First-principles data

When an In atom (bonded to 6 O at 2.09 to 2.34 Å) in amorphous In-Ga-Zn oxide (In:Ga:Zn = 2:1:1) (defect-free, quenched sample 3) is calculated with LAK on r²SCAN geometries (remark: such values missed their lab check, which had only other elements; a learned potential made the glass), the C_Q(¹¹⁵In) is -254 MHz. We ran DFT-r2SCAN on an In atom (with a share of the trapped electrons; neighbours O at 2.11, 2.26, 2.26 and 2.30 Å; nearest metal Zn at 2.55 Å; 1.87 Å from the defect) at an O vacancy holding one H (charge -1; as H on metal; the missing O was bonded to 3 In and 1 Zn; nearest metals Zn at 1.6 Å, In at 1.9 Å, In at 2.4 Å, In at 2.4 Å and Ga at 3.5 Å) in amorphous InGaZnO4 (remark: such values missed their lab check, which had only other elements; a learned potential made the glass; metals trap two of the electrons, and in HSE06 such forms are almost never as stable as charge +1) and found that its C_Q(¹¹⁵In) is -350 MHz and its quadrupole asymmetry parameter η is 0.22. We ran LAK on r²SCAN geometries on an In atom (bonded to 5 O at 1.99 to 2.30 Å) in amorphous In-Ga-Zn oxide (In:Ga:Zn = 5:1:3) (defect-free, quenched sample 3) (remark: such values missed their lab check, which had only other elements; a learned potential made the glass) and found that its C_Q(¹¹⁵In) is 163 MHz. We ran LAK on r²SCAN geometries on an In atom (bonded to 4 O and 1 H; to 5 O without the defect; 1.89 Å from the defect) at an O vacancy holding one H (charge +1; as H on metal; the missing O was bonded to 2 In and 2 Zn; nearest metals In at 2.1 Å, Zn at 2.2 Å, Zn at 2.6 Å, In at 2.6 Å and Zn at 3.3 Å) in amorphous InZnO_x (In/Zn = 2/1) (remark: such values missed their lab check, which had only other elements; a learned potential made the glass) and found that its C_Q(¹¹⁵In) is 263 MHz. We ran DFT-r2SCAN on an In atom (bonded to 5 O at 2.11 to 2.18 Å) in amorphous In-Ga-Zn oxide (In:Ga:Zn = 2:2:1) (defect-free, quenched sample 8) (remark: such values missed their lab check, which had only other elements; a learned potential made the glass) and found that its C_Q(¹¹⁵In) is -108 MHz and its quadrupole asymmetry parameter η is 0.74. When an In atom (bonded to 6 O at 2.04 to 2.60 Å) in amorphous 3:1:2 indium-gallium-zinc oxide (pristine, quenched model 3) is calculated with HSE06 on r²SCAN geometries (remark: such values missed their lab check, which had only other elements; a learned potential made the glass), the C_Q(¹¹⁵In) is 245 MHz. We ran LAK on r²SCAN geometries on an In atom (bonded to 5 O at 2.06 to 2.17 Å) in amorphous InGaO_x (In/Ga = 1/1) (pristine, quenched model 1) (remark: such values missed their lab check, which had only other elements; a learned potential made the glass; the sign means little, as η is near 1) and found that its C_Q(¹¹⁵In) is -211 MHz. We ran DFT-r2SCAN on an In atom (bonded to 6 O; 3.17 Å from the defect) at interstitial H (charge +1; as a hydroxyl; nearest metals Zn at 2.3 Å, In at 2.6 Å, Ga at 2.7 Å, In at 2.7 Å and In at 2.9 Å) in amorphous In-Ga-Zn oxide (In:Ga:Zn = 4:1:1) (remark: such values missed their lab check, which had only other elements; a learned potential made the glass; includes a lasting rearrangement of the glass) and found that its C_Q(¹¹⁵In) is -154 MHz and its quadrupole asymmetry parameter η is 0.82. When an In atom (bonded to 6 O; 3.23 Å from the defect) at interstitial H (charge -1; as H on metal; nearest metals In at 1.9 Å, In at 2.0 Å, In at 2.7 Å, Zn at 2.9 Å and In at 3.2 Å) in amorphous 3:1:1 indium-gallium-zinc oxide is calculated with DFT-r2SCAN (remark: such values missed their lab check, which had only other elements; a learned potential made the glass; usually not the lowest form at this charge; includes a lasting rearrangement of the glass), the C_Q(¹¹⁵In) is 327 MHz and the quadrupole asymmetry parameter η is 0.45. We ran DFT-r2SCAN on an In atom (bonded to 4 O and 1 H; to 4 O without the defect; 2.28 Å from the defect) at interstitial H (charge -1; as H on metal; nearest metals In at 1.9 Å, In at 2.3 Å, In at 2.9 Å, Ga at 3.1 Å and Ga at 3.4 Å) in amorphous 10:1:1 indium-gallium-zinc oxide (remark: such values missed their lab check, which had only other elements; a learned potential made the glass; usually not the lowest form at this charge) and found that its C_Q(¹¹⁵In) is -158 MHz and its quadrupole asymmetry parameter η is 0.67. We ran DFT-r2SCAN on an In atom (bonded to 6 O; 3.76 Å from the defect) at interstitial H (charge -1; as H on metal; nearest metals In at 1.8 Å, In at 2.0 Å, Ga at 2.8 Å, In at 3.0 Å and Ga at 3.1 Å) in amorphous In-Ga oxide (In:Ga = 3:1) (remark: such values missed their lab check, which had only other elements; a learned potential made the glass; usually not the lowest form at this charge) and found that its C_Q(¹¹⁵In) is 119 MHz and its quadrupole asymmetry parameter η is 0.84. We ran DFT-r2SCAN on an In atom (bonded to 5 O at 2.05 to 2.35 Å) in amorphous In-Ga-Zn oxide (In:Ga:Zn = 1:3:2) (defect-free, quenched sample 4) (remark: such values missed their lab check, which had only other elements; a learned potential made the glass) and found that its C_Q(¹¹⁵In) is 186 MHz and its quadrupole asymmetry parameter η is 0.71.